crystal	space group	case	theory	substitution energy E_sub [eV]
Ga3Rh4Sc	R-3m	Ni on the Rh site (8-fold site), 1/16 substitution	MACE-MPA-0 (machine-learned potential)	0.94